Simulation summary

| formula | symmetry | case | method | remark | result |
|---|---|---|---|---|---|
| rhombohedral diniobium trioxide | #148 | free holes | HSE06 + spin-orbit coupling | - | thermopower at 300 K for a doping level of 1e+18 cm⁻³ 500 uV/K; thermopower at 300 K for a doping level of 1e+19 cm⁻³ 304 uV/K; thermopower at 300 K for a doping level of 1e+20 cm⁻³ 125 uV/K; thermopower at 300 K for a doping level of 1e+21 cm⁻³ 28 uV/K |
| orthorhombic MgBaAs2 | #42 | electron carriers | r2SCAN + spin-orbit coupling | The undoped crystal's own electrons and holes change the coefficient by 10 μV/K or more up to 10¹⁹ per cm³ at 300 K, up to 10¹⁹ at 600 K and up to 10²⁰ at 900 K, and the second set's often at heavier doping and lower temperature too. Those values hang on the gap, and on giving electrons and holes the same relaxation time. r2SCAN usually makes a gap too narrow. HSE06 gives these bands a gap of 0.12 eV | thermopower at 300 K for a doping level of 1e+18 cm⁻³ -106 uV/K; thermopower at 300 K for a doping level of 1e+19 cm⁻³ -94 uV/K; thermopower at 300 K for a doping level of 1e+20 cm⁻³ -40 uV/K |
| trigonal VCaSbO6 | #163 | electron carriers | HSE06 + spin-orbit coupling | - | thermopower at 300 K for a doping level of 1e+18 cm⁻³ -591 uV/K; thermopower at 300 K for a doping level of 1e+19 cm⁻³ -394 uV/K; thermopower at 300 K for a doping level of 1e+20 cm⁻³ -204 uV/K; thermopower at 300 K for a doping level of 1e+21 cm⁻³ -46 uV/K |
| tetragonal Hf5Ba6S16 | #139 | electron carriers | HSE06 + spin-orbit coupling | - | thermopower at 300 K for a doping level of 1e+18 cm⁻³ -399 uV/K; thermopower at 300 K for a doping level of 1e+19 cm⁻³ -202 uV/K; thermopower at 300 K for a doping level of 1e+20 cm⁻³ -53 uV/K |
| monoclinic MoCa3O6 | #12 | free holes | HSE06 + spin-orbit coupling | The holes are so heavy that they may hop rather than move in bands, which the calculation assumes | thermopower at 300 K for a doping level of 1e+18 cm⁻³ 807 uV/K; thermopower at 300 K for a doping level of 1e+19 cm⁻³ 609 uV/K; thermopower at 300 K for a doping level of 1e+20 cm⁻³ 410 uV/K; thermopower at 300 K for a doping level of 1e+21 cm⁻³ 212 uV/K |
| Ca3Ni7B2 | R-3m | electrons | HSE06 + spin-orbit coupling | - | thermopower at 300 K for a doping level of 1e+18 cm⁻³ -26 uV/K; thermopower at 300 K for a doping level of 1e+19 cm⁻³ -26 uV/K; thermopower at 300 K for a doping level of 1e+20 cm⁻³ -27 uV/K; thermopower at 300 K for a doping level of 1e+21 cm⁻³ -25 uV/K |
| monoclinic Al2GaSb3 | #9 | electron carriers | r2SCAN + spin-orbit coupling | The undoped crystal's own electrons and holes change the coefficient by 10 μV/K or more up to 10¹⁸ per cm³ at 900 K, and the second set's often at heavier doping and lower temperature too. Those values hang on the gap, and on giving electrons and holes the same relaxation time. r2SCAN usually makes a gap too narrow. HSE06 gives these bands a gap of 1.35 eV | thermopower at 300 K for a doping level of 1e+18 cm⁻³ -553 uV/K; thermopower at 300 K for a doping level of 1e+19 cm⁻³ -356 uV/K; thermopower at 300 K for a doping level of 1e+20 cm⁻³ -170 uV/K; thermopower at 300 K for a doping level of 1e+21 cm⁻³ -48 uV/K |
| monoclinic Al2InSb3 | #9 | electron carriers | r2SCAN + spin-orbit coupling | - | thermopower at 300 K for a doping level of 1e+18 cm⁻³ -491 uV/K; thermopower at 300 K for a doping level of 1e+19 cm⁻³ -299 uV/K; thermopower at 300 K for a doping level of 1e+20 cm⁻³ -138 uV/K; thermopower at 300 K for a doping level of 1e+21 cm⁻³ -48 uV/K |
| orthorhombic CuMgP | #62 | free holes | r2SCAN + spin-orbit coupling | The undoped crystal's own electrons and holes change the coefficient by 10 μV/K or more up to 10¹⁸ per cm³ at 300 K, up to 10¹⁹ at 600 K and up to 10²⁰ at 900 K, and the second set's often at heavier doping and lower temperature too. Those values, of which some even have their sign reversed, hang on the gap, and on giving electrons and holes the same relaxation time. r2SCAN usually makes a gap too narrow. HSE06 gives these bands a gap of 0.50 eV | thermopower at 300 K for a doping level of 1e+18 cm⁻³ 390 uV/K; thermopower at 300 K for a doping level of 1e+19 cm⁻³ 282 uV/K; thermopower at 300 K for a doping level of 1e+20 cm⁻³ 105 uV/K; thermopower at 300 K for a doping level of 1e+21 cm⁻³ 30 uV/K |
| hexagonal PdLuAs | #189 | electron carriers | r2SCAN + spin-orbit coupling | The undoped crystal's own electrons and holes change the coefficient by 10 μV/K or more up to 10²⁰ per cm³ at 300 K, up to 10²¹ at 600 K and up to 10²¹ at 900 K, and the second set's often at heavier doping and lower temperature too. Those values hang on the overlap, and on giving electrons and holes the same relaxation time. r2SCAN can close a real gap. HSE06 gives these bands no gap | thermopower at 300 K for a doping level of 1e+18 cm⁻³ -7 uV/K; thermopower at 300 K for a doping level of 1e+19 cm⁻³ -8 uV/K; thermopower at 300 K for a doping level of 1e+20 cm⁻³ -11 uV/K; thermopower at 300 K for a doping level of 1e+21 cm⁻³ -23 uV/K |
| orthorhombic calcium pyrotantalate | #36 | free holes | r2SCAN + spin-orbit coupling | - | thermopower at 300 K for a doping level of 1e+18 cm⁻³ 684 uV/K; thermopower at 300 K for a doping level of 1e+19 cm⁻³ 486 uV/K; thermopower at 300 K for a doping level of 1e+20 cm⁻³ 291 uV/K; thermopower at 300 K for a doping level of 1e+21 cm⁻³ 110 uV/K |
| monoclinic CdAg2SiTeS3 | #8 | electron carriers | r2SCAN + spin-orbit coupling | - | thermopower at 300 K for a doping level of 1e+18 cm⁻³ -285 uV/K; thermopower at 300 K for a doping level of 1e+19 cm⁻³ -115 uV/K; thermopower at 300 K for a doping level of 1e+20 cm⁻³ -32 uV/K |
| monoclinic ZnGeP2O8 | #12 | electron carriers | HSE06 + spin-orbit coupling | - | thermopower at 300 K for a doping level of 1e+18 cm⁻³ -388 uV/K; thermopower at 300 K for a doping level of 1e+19 cm⁻³ -199 uV/K; thermopower at 300 K for a doping level of 1e+20 cm⁻³ -62 uV/K |
| tarbuttite (zinc hydroxide phosphate) | - | free holes | HSE06 + spin-orbit coupling | - | thermopower at 300 K for a doping level of 1e+18 cm⁻³ 724 uV/K; thermopower at 300 K for a doping level of 1e+19 cm⁻³ 526 uV/K; thermopower at 300 K for a doping level of 1e+20 cm⁻³ 329 uV/K; thermopower at 300 K for a doping level of 1e+21 cm⁻³ 143 uV/K |
| La3RuI3 | P21/m | electrons | r2SCAN + spin-orbit coupling | The undoped crystal's own electrons and holes change the coefficient by 10 μV/K or more up to 10²⁰ per cm³ at 300 K, up to 10²¹ at 600 K and up to 10²¹ at 900 K, and the second set's often at heavier doping and lower temperature too. Those values, of which some even have their sign reversed, hang on the overlap, and on giving electrons and holes the same relaxation time. r2SCAN can close a real gap. HSE06 gives these bands a gap of 0.14 eV | thermopower at 300 K for a doping level of 1e+18 cm⁻³ 6 uV/K; thermopower at 300 K for a doping level of 1e+19 cm⁻³ -4 uV/K; thermopower at 300 K for a doping level of 1e+20 cm⁻³ -70 uV/K; thermopower at 300 K for a doping level of 1e+21 cm⁻³ -25 uV/K |
| rhombohedral sodium hexanitritoiridate(III) | #166 | free holes | HSE06 + spin-orbit coupling | - | thermopower at 300 K for a doping level of 1e+18 cm⁻³ 707 uV/K; thermopower at 300 K for a doping level of 1e+19 cm⁻³ 509 uV/K; thermopower at 300 K for a doping level of 1e+20 cm⁻³ 318 uV/K; thermopower at 300 K for a doping level of 1e+21 cm⁻³ 141 uV/K |